DFT results

At the HSE06 + Boltzmann transport with a constant mean free path level, tetragonal AlPt₃ in P4/mbm (r²SCAN geometry) (remark: not checked against measurements) shows a [ρ(B) − ρ(0)]/ρ(0) (orbital, B ⊥ J, mean of three axes, Bλ = 100 T nm) of 2.8 %, a [ρ(B) − ρ(0)]/ρ(0) (orbital, B ⊥ J, mean of three axes, Bλ = 1000 T nm) of 56 %, a relative resistivity change from orbital motion in a longitudinal magnetic field, averaged over three axes at Bℓ = 100 T nm of 1.5 % and a relative resistivity change from orbital motion in a longitudinal magnetic field, averaged over three axes at Bℓ = 1000 T nm of 24 %.

According to r2SCAN-D4//ωB97X-D3(BJ), AlF₃ + Si₂H₆ → AlHF₂ + SiH₃SiH₂F (gas-phase ligand exchange) (remark: not checked against measurements; the saddle lies below the separated products) has an enthalpy of activation at 298 K (singlet pathway, from separated reactants) of 23.9 kJ mol⁻¹.

At the PBEsol level, GaAs in F-43m (under a constant hydrostatic tension of 2 GPa) shows a unit cell dimension a of 5.720 Å. In the lab, GaAs (zincblende, F-43m) at ambient pressure shows a = 5.65 Å (298 K).

At the RPBE level, a vacant Al site on the Al–Cu-terminated (100) surface of the C2/m phase of CuAl (most stable ideal bulk termination, β = 125° cell setting) (remark: not checked against measurements; its lowest form is Al vacancy plus Cu vacancy plus Cu adatom; this ideal face wouldn't be stable in equilibrium) shows an E_f^eff at 300 °C (relative to stoichiometric bulk) of 0.70 eV.

At the PBEsol level, the [001] step on the (110) surface of Ta in Im3̄m (vicinal (210), 7.0 Å terraces, step height 1 ML, no reconstruction, Ta site with CN = 11 for r_cut = 3.41 Å) shows an atomic shift from the bulk-truncated position perpendicular to the vicinal plane (positive toward the vacuum) of 0.00 Å, an average change from bulk in the lengths of bonds to neighboring atoms of -0.3 % and an occupied d-band center relative to the Fermi level of -1.58 eV.

At the transition-state theory on RPBE with PBEsol's prefactor level, a single Rh adatom on Rh(111) with 3% in-plane biaxial tension (remark: not checked against measurements; the program warned about an electronic state; functionals disagree on its spin) shows a rate constant k_hop(25 °C) per path, easiest direction of 9.4e+07 s⁻¹, a rate constant k_hop(100 °C) per path, easiest direction of 7.8e+08 s⁻¹, a rate constant k_hop(250 °C) per path, easiest direction of 8.7e+09 s⁻¹ and a rate constant k_hop(400 °C) per path, easiest direction of 3.3e+10 s⁻¹.

At the r2SCAN+rVV10 level, a lone H adatom on free-standing Cairo-pentagonal monolayer PdSe₂ shows a thermodynamically stable charge state with the Fermi level at mid-gap of 0.00 e.

According to transition-state theory on optB88-vdW//r2SCAN+rVV10, the reaction Ru(EtCp)2 → C14H17Ru* + H* (by C-H scission; Ru(EtCp)2 = bis(ethylcyclopentadienyl)ruthenium) at a full inhibitor layer of ethanol (bound by EtOH → C2H5O* + ½ H2; 5.4 per nm²) on bare Co(0001) (1.47 nm² cell, gas at 10 Pa) (remark: not checked against measurements; an unconfirmed saddle; the inhibitors move aside, over an unknown barrier; with estimated vibrations) has an activation energy of the reaction from the adsorbed state, from the local Arrhenius slope at 250 °C of 2.60 eV, a log10 of the surface reaction rate constant relative to the adsorbed state, k in s⁻¹, T = 250 °C of -11.9 and a log10 γ (γ = reaction probability per collision) at 250 °C of -23.6.

According to PBE0-D3(BJ)//ωB97X-D3(BJ), gaseous Ni(OH)(acac) (name: (acetylacetonato)(hydroxo)nickel) (remark: not checked against measurements) has a vertical ionization energy of 8.82 eV, an EA_adiab of 1.05 eV and a VDE of the anion of 1.43 eV.

At the BEEF-vdW on rev-vdW-DF2 geometries level, an ordered monolayer of the thiol C12H23F3S (R-SH → RS* + ½ H2, R = 12,12,12-trifluorododecyl) on pristine Cu(111) (remark: not checked against measurements; without the metal adatoms that real thiolates bind; a small difference, which magnifies errors) shows a reaction energy ΔEr per molecule inserted into the monolayer (from 3.04 to 3.64 molecules/nm², negative if downhill) of -1.0 eV and a reaction energy ΔEr per molecule inserted into the monolayer (from 3.64 to 4.55 molecules/nm², negative if downhill) of -1.9 eV.

According to r2SCAN+rVV10, Y-doped wurtzite GaN with Y on 8.33% of cation sites (uniform switching path through layered-hexagonal, (0001) film, ε_biax = +2%, one quasirandom Ga₄₄Y₄N₄₈ cell) has a ½ΔP on switching, c-axis component of 119.0 μC/cm², a mean displacement of the anion sublattice relative to the cation sublattice of 1.178 Å and an effective charge per anion over the polarisation reversal path of -3.05 e.

At the PBEsol ΔSCF on r2SCAN+rVV10 geometries level, a C atom (in C4H10AlO; bonded to H, O and 2 C) of the adsorbed product of the step O-H* + AlMe2(OiPr) → O-AlMe(OiPr)* + CH4 on α-cristobalite SiO₂(101) slab with single (Q3) silanols at a coverage of 4.9 nm⁻² (areal coverage of 0.61 per square nanometer) (remark: not checked against measurements; the product may have lower forms) shows a C 1s binding energy shift relative to C bonded to H, O and 2 C in gas-phase AlMe2(OiPr) of -0.20 eV.